| formula | space group | system | functional | result |
|---|---|---|---|---|
| β-gallia | - | calcium at the gallium position adjacent to iron at the gallium position | HSE06 hybrid DFT | pair binding energy (Ca_Ga^{0} + Fe_Ga^{+} -> (Ca_Ga–Fe_Ga)^{+}, > 0 is attractive) 0.57 eV; pair binding energy (Ca_Ga^{0} + Fe_Ga^{0} -> (Ca_Ga–Fe_Ga)^{0}, > 0 is attractive) 0.60 eV; pair binding energy (Ca_Ga^{-} + Fe_Ga^{0} -> (Ca_Ga–Fe_Ga)^{-}, > 0 is attractive) 0.07 eV |
| Sr2BiGaO6 (110) | I4/m, no. 87 | top layer half a layer of Sr2O2, then O, from the bulk band edges | HSE06 hybrid DFT | E_vac − E_VBM 5.98 eV |